Simulation summary

r²SCAN predicts that the (001) face of orthorhombic ZrMo₃B₂C₂ in Amm2, no. 38 has an E_surf of 2.16 J/m2.

r²SCAN+rVV10 gives the (101) face of monoclinic TlCd₅O(OH)₆F₅ in Pm, no. 6 an E_surf of 0.79 J/m2.

r²SCAN predicts that the (100) face of triclinic Cd₃Cr₉TeS₁₅ in P1, no. 1 (remark: may be polar) has an E_surf of 0.82 J/m2.

r²SCAN gives the (101̄1) face of rhombohedral Ba₂NiIrO₆ in R3̄m, no. 166 an E_surf of 0.81 J/m2.

r²SCAN predicts that the (110) face of tetragonal Ti₂V₃H in I4̄m2, no. 119 has an E_surf of 2.08 J/m2.

r²SCAN predicts that the (112̄1) face of trigonal Ni₁₂Al₁₁Si in P3, no. 143 (treated as non-magnetic) has an E_surf of 2.25 J/m2.

GGA-PBEsol gives the (010) face of orthorhombic LuFeGe₂ in Cmcm, no. 63 (treated as non-magnetic) an E_surf of 1.01 J/m2.

r²SCAN gives the (110) face of tetragonal pentavanadium trisilicide in I4/mcm, no. 140 an E_surf of 2.77 J/m2.

r²SCAN gives the (102) surface of TiMnH in P4/mmm an E_surf of 1.86 J/m2.

r²SCAN predicts that the (001) surface of MnCr2VTe6 in I41/amd has an E_surf of 0.34 J/m2.

r²SCAN gives the (001) face of tetragonal CrRu₄Ga₂Al in P4/mmm, no. 123 an E_surf of 2.60 J/m2.

r²SCAN+rVV10 gives the (112) face of orthorhombic Tl₄In₂Se₅ in Pna2₁, no. 33 (remark: perhaps lowered by a distortion) an E_surf of 0.38 J/m2.

r²SCAN predicts that the (100) face of orthorhombic Cu₅In₃ in Pmm2, no. 25 has an E_surf of 0.90 J/m2.

r²SCAN+rVV10 predicts that the (012) face of monoclinic lithium tetrabromogallate in P2₁/c, no. 14 has an E_surf of 0.15 J/m2.

r²SCAN predicts that the (001) face of tetragonal Ba₂SrTi₂S₆ in I4/mmm, no. 139 has an E_surf of 0.27 J/m2.

r²SCAN gives the (100) surface of TaMn6Pd in Amm2 an E_surf of 1.67 J/m2.

r²SCAN predicts that the (210) surface of Ni2BeSi in P21 (no spin) has an E_surf of 2.23 J/m2.

r²SCAN gives the (131) face of monoclinic Hf₃Ti₂N₆ in C2/m, no. 12 an E_surf of 1.30 J/m2.

r²SCAN predicts that the (111) face of cubic manganese mononitride in F4̄3m, no. 216 has an E_surf of 1.23 J/m2.

r²SCAN gives the (221) face of L21 Rh₂MnGe an E_surf of 1.75 J/m2.

r²SCAN+rVV10 predicts that the (310) face of cubic Sn₃Sb₂Se₃ in Pm3̄m, no. 221 has an E_surf of 0.41 J/m2.

r²SCAN predicts that the (001) face of tetragonal Cu₄Co₅Se₈ in P4/mmm, no. 123 has an E_surf of 0.47 J/m2.

r²SCAN gives the (010) face of orthorhombic Y₂CrC₂ in Pnma, no. 62 an E_surf of 1.33 J/m2.

r²SCAN+rVV10 predicts that the (210) surface of CaMgAg2Bi2 in P21/m has an E_surf of 0.62 J/m2.